transition-state theory with Eckart tunneling on ωB97M-V//ωB97X-D3(BJ) predicts that the gas-phase ligand exchange MoH2Cp2 + SiH3N(CH3)2 → MoH(N(CH3)2)Cp2 + SiH4 (remark: not checked against measurements; part of the path wasn't followed, so the barrier may be higher) has a log10 of the fraction of collisions leading to reaction at 100 °C (high-pressure limit) of -40.5, a log10 of the fraction of collisions leading to reaction at 200 °C (high-pressure limit) of -33.4, a log10 of the fraction of collisions leading to reaction at 300 °C (high-pressure limit) of -28.8 and a log10 of the fraction of collisions leading to reaction at 400 °C (high-pressure limit) of -25.5.
transition-state theory on r2SCAN+rVV10 gives the reaction N-H* + Hf(NO3)4 → N-Hf(NO3)3* + HNO3 on AlN(0001) with 75% of the surface Al atoms bearing NH2 and 25% bearing NH3 (1.00 nm² cell, gas at 10 Pa) (remark: this method missed its lab check on sticking probabilities; a higher saddle may lie on the way; an upper limit; the polar slab has an unscreened field) a log10 of the reactive sticking coefficient at 250 °C of -16.4.
transition-state theory on r2SCAN+rVV10 predicts that the reaction MoO2(acac)2 → C10H13MoO6* + H* (by C-H scission; MoO2(acac)2 = bis(acetylacetonato)dioxomolybdenum) at a full inhibitor layer of bis(dimethylamino)dimethylsilane (bound by SiMe2(NMe2)2 → SiC6H17N2* + ½ H2; 2.0 per nm²) on bare molybdenum(110) (1.54 nm² cell, gas at 10 Pa) (remark: not checked against measurements; the inhibitors move aside, over an unknown barrier; with estimated vibrations) has a log10 of the reactive sticking coefficient at 250 °C of -6.3.
transition-state theory on rev-vdW-DF2//r2SCAN+rVV10 gives the reaction MoCl5 → MoCl4* + Cl* at a full inhibitor layer of benzotriazole (bound by benzotriazole → C6H4N3* + ½ H2; 5.0 per nm²) on bare TiN(100) surface (1.78 nm² cell, gas at 10 Pa) (remark: not checked against measurements; from a constrained structure, not a true saddle; with estimated vibrations) a log10 of the reactive sticking coefficient at 400 °C of -36.3.
transition-state theory on rev-vdW-DF2//r2SCAN+rVV10 predicts that the reaction O-H* + MoCl5 → O-MoCl4* + HCl at a full inhibitor layer of ethanol (bound by EtOH + OH* → C2H5O* + H2O; 5.9 per nm²), less one molecule per cell, on non-crystalline HfO2 with 6.7 surface OH groups per square nanometer (1.19 nm² cell, gas at 10 Pa) (remark: not checked against measurements; from a constrained structure, not a true saddle; one patch of a glass that a learned potential made; with estimated vibrations) has a log10 of the reactive sticking coefficient at 400 °C of -5.7.
transition-state theory on r2SCAN+rVV10 predicts that the reaction TiI4 → TiI3* + I* on bare Ru(0001) (1.01 nm² cell, gas at 10 Pa) (remark: this method missed its lab check on sticking probabilities; a lower path may exist) has a log10 of the reactive sticking coefficient at 250 °C of 0.0.
transition-state theory on optB88-vdW//r2SCAN+rVV10 predicts that the reaction [C4H9S]* + MoO2Cl2 → Cl* + [C4H9S]MoO2Cl at a full inhibitor layer of butanethiol (bound by BuSH + OH* → C4H9S* + H2O; 2.7 per nm²), less one molecule per cell, on amorphous TiO2 with 4.1 OH per nm² (1.46 nm² cell, gas at 10 Pa) (remark: not checked against measurements; no saddle was found; one patch of a glass that a learned potential made; the products lie above the transition state; with estimated vibrations) has a log10 of the reactive sticking coefficient at 400 °C of 0.0.
transition-state theory with Eckart tunneling on ωB97M-V//ωB97X-D3(BJ) gives the gas-phase ligand exchange MoCp(CO)2(NO) + AlCl3 → MoCl(CO)2(NO) + AlCpCl2 (remark: not checked against measurements; in ωB97M-V at 300 °C it's limited by the products' separation, so only an upper bound) a log10 of the fraction of collisions leading to reaction at 100 °C (high-pressure limit) of -20.3, a log10 of the fraction of collisions leading to reaction at 200 °C (high-pressure limit) of -15.7, a log10 of the fraction of collisions leading to reaction at 300 °C (high-pressure limit) of -12.7 and a log10 of the fraction of collisions leading to reaction at 400 °C (high-pressure limit) of -10.6.